First-principles data

Formula; Space group; System; Method; Remark; Result
LiMgAs; F-43m; -; PET-OMAD-S (machine-learned potential); -; bulk elastic modulus 51 GPa
In4SbTe3; I4/mmm; Se substituting for Te (site 2 of 2), 1 in 12; PET-OMAD-S (machine-learned potential); -; substitutional energy -0.28 eV
orthorhombic La₂RuFeSi₄; No. 38; (010) face, film thickness 10.5 Å; HSE06; doubtful; workfunction 3.64 eV
orthorhombic In₂MnTeO₈; No. 65; -; r2SCAN+rVV10; -; CBM effective mass 1.08 m₀
cubic TaIrGe; No. 216; -; r²SCAN; -; CBM effective mass 0.28 m₀
BaZnAl3; -; (100) film, about 13 Å thick, with Cd for the outermost Zn; HISS; -; calculated band gap Eg 0.00 eV
CaRuSn; -; (100)-oriented slab, thickness ≈ 9 Å, indices referred to the ordered cell, Y substituted for the outermost Ca; r²SCAN; -; density of states N(E) averaged over approximately EF ± 0.2 eV 0.683 states/eV per atom
tetragonal V₂MnCo₉; No. 123; -; rMGGAC; doubtful; "density of states N(E) averaged over approximately EF ± 0.4 eV 0.870 states/eV per atom; spin polarization near EF -1.27 %; largest local magnetic moment (spin contribution) 3.181 Bohr magnetons"
NiO2; P63mc; sheet, 2 layers; rVV10; -; valence band maximum below the vacuum level 8.13 eV
A15 Nb₃Te; -; -; optB88-vdW; -; density of states N(E) averaged over approximately EF ± 0.4 eV 0.543 states/eV per atom
tetragonal Ni₉AlGe₂; No. 123; -; PBEsol; -; "density of states N(E) averaged over approximately EF ± 0.4 eV 0.862 states/eV per atom; spin polarization near EF -8.37 %; largest local magnetic moment (spin contribution) 0.121 Bohr magnetons"
Be2Zn3SSe4; Cm; neutral S interstitial, 30-atom cell; evGW0@r2SCAN; -; "calculated max. energy gap near EF 3.692 eV; calculated energy of the lowest unoccupied state relative to the highest occupied state 3.692 eV"
Y5TiN6; C2/m; (010) surface, 10.1 Å film; LDA; doubtful: it includes the strain energy of another functional's geometry; surface energy 2.13 J/m²
hexagonal Ti₆CuGa₂; No. 189; (101̄0) face, film thickness 12.6 Å; PBEsol; -; workfunction 4.19 eV
monoclinic Ag₃Zn₂F₈; No. 12; (110) face, film thickness 11.1 Å; HSE12s; -; valence band maximum below the vacuum level 8.58 eV
orthorhombic ScPoBr; No. 59; freestanding sheet, 2L; rVV10; -; calculated band gap Eg 0.17 eV